DFT results

V4NiGaC2 in P-6m2
functional: HSE12s
density of electronic states g(E) within roughly 0.2 eV on either side of the Fermi level: 0.375 states/eV per atom